{"formula": "Co1 Cr8", "sg": "I4/mmm", "xc": "r2SCAN", "lattice parameter along the a axis [Å]": 8.468, "c lattice constant [Å]": 2.830, "calculated density [g/cm^3]": 7.773, "avg. NN distance r_NN [Å]": 2.439, "minimum first-shell distance around Cr [Å]": 2.437, "maximum distance from Cr to its first-shell neighbors [Å]": 2.466}
{"formula": "Ag1 Fr3 P1 Rb2 Sb1", "sg": "R3m", "case": "on the lattice of Fr3K2AgSbP", "xc": "AK13", "calculated bandgap energy [eV]": 2.3}
{"formula": "Al4 Co1 Cu2", "sg": "C2/m", "xc": "LDA", "electronic density of states near the Fermi level (within about 0.2 eV) [states/eV per atom]": 0.511}
{"formula": "dimanganese nitride", "sg": "P42/mnm", "xc": "HSE06", "calculated bandgap energy [eV]": 0.0}
{"formula": "Cr1 N4 Nb1 Ta2", "sg": "R3m", "xc": "LDA", "electronic density of states near the Fermi level (within about 0.2 eV) [states/eV per atom]": 0.434, "degree of spin polarisation around E_F [%]": 6.33}
{"formula": "Ni2 Si2 Ti1 Zr1", "sg": "R3m", "xc": "PBEsol", "ΔE_f [eV/atom]": -0.8}
{"formula": "Al6 Hf1 Ti1 Tl4", "sg": "I-42m", "xc": "PET-MAD-S 1.6 (machine-learned potential)", "cell volume per atom [Å³ per atom]": 20}
{"formula": "C2 P13", "sg": "R-3m", "xc": "HISS", "electronic density of states near the Fermi level (within about 0.4 eV) [states/eV per atom]": 0.280}